DFT results

formula  symmetry  method  result
calcium bismuth oxide Ca7Bi3O2  Cmmm  DFT-r2SCAN  bandwidth of hyperbolic dispersion 0.00 eV; CIELAB chroma 4; CIELAB L* 64; a* -2; yellowness (b*) -3; lowest of the three principal plasma energies 0.75 eV
tin selenide Sn2Se3  R-3m  DFT-r2SCAN  bandwidth of hyperbolic dispersion 0.00 eV; CIELAB chroma 7; CIELAB L* 71; a* -7; yellowness (b*) 1; lowest of the three principal plasma energies 3.15 eV
zinc hafnium sulfide ZnHf4S8  F-43m  r2SCAN+rVV10  bandwidth of hyperbolic dispersion 0.00 eV; CIELAB chroma 15; CIELAB L* 52; a* -2; yellowness (b*) -15; lowest of the three principal plasma energies 3.28 eV
praseodymium neodymium telluride PrNdTe2  R-3m  r2SCAN+rVV10  bandwidth of hyperbolic dispersion 0.00 eV; CIELAB chroma 27; CIELAB L* 49; a* 25; yellowness (b*) 10; lowest of the three principal plasma energies 5.67 eV
Hf4C3N  Pm-3m  DFT-r2SCAN  bandwidth of hyperbolic dispersion 0.00 eV; CIELAB chroma 2; CIELAB L* 64; a* 1; yellowness (b*) 0.0; lowest of the three principal plasma energies 5.03 eV
manganese platinum silicide MnPtSi  F-43m  DFT-r2SCAN  bandwidth of hyperbolic dispersion 0.00 eV; CIELAB chroma 19; CIELAB L* 62; a* 6; yellowness (b*) -18; lowest of the three principal plasma energies 5.83 eV
intermetallic Pd2PtCdIn2  Pmc2_1  DFT-r2SCAN  bandwidth of hyperbolic dispersion 0.00 eV; CIELAB chroma 17; CIELAB L* 74; a* 14; yellowness (b*) 9; lowest of the three principal plasma energies 6.58 eV
intermetallic ErCoGa  Pnma  DFT-r2SCAN  bandwidth of hyperbolic dispersion 0.00 eV; CIELAB chroma 2; CIELAB L* 76; a* -1; yellowness (b*) 2; lowest of the three principal plasma energies 1.90 eV
HfK2Te2Cl  P-3m1  r2SCAN+rVV10  bandwidth of hyperbolic dispersion 0.77 eV; CIELAB chroma 11; CIELAB L* 53; a* 7; yellowness (b*) 9; lowest of the three principal plasma energies 0.14 eV
platinum telluride PtTe5  C2/m  r2SCAN+rVV10  bandwidth of hyperbolic dispersion 0.00 eV; CIELAB chroma 8; CIELAB L* 90; a* -2; yellowness (b*) 8; lowest of the three principal plasma energies 2.72 eV
aluminum zirconium telluride AlZrTe  P4/nmm  DFT-r2SCAN  bandwidth of hyperbolic dispersion 0.00 eV; CIELAB chroma 2; CIELAB L* 69; a* -1; yellowness (b*) -2; lowest of the three principal plasma energies 2.66 eV
La2Ba3Ge2Se4  R3m  r2SCAN+rVV10  bandwidth of hyperbolic dispersion 0.12 eV; CIELAB chroma 9; CIELAB L* 53; a* 9; yellowness (b*) 1; lowest of the three principal plasma energies 0.65 eV
monoclinic MoO2  P2_1/c  DFT-r2SCAN  bandwidth of hyperbolic dispersion 0.00 eV; CIELAB chroma 26; CIELAB L* 56; a* 22; yellowness (b*) 12; lowest of the three principal plasma energies 1.80 eV
Be12SiB6  Pmm2  DFT-r2SCAN  bandwidth of hyperbolic dispersion 0.00 eV; CIELAB chroma 10; CIELAB L* 58; a* 8; yellowness (b*) -5; lowest of the three principal plasma energies 2.68 eV
CaLaMg2Au3Te2  P4/nmm  DFT-r2SCAN  bandwidth of hyperbolic dispersion 0.48 eV; CIELAB chroma 17; CIELAB L* 79; a* -3; yellowness (b*) 17; lowest of the three principal plasma energies 0.16 eV
Y2C3  I-43d  DFT-r2SCAN  bandwidth of hyperbolic dispersion 0.00 eV; CIELAB chroma 34; CIELAB L* 82; a* -9; yellowness (b*) 33; solar absorptivity of a planar surface 42 %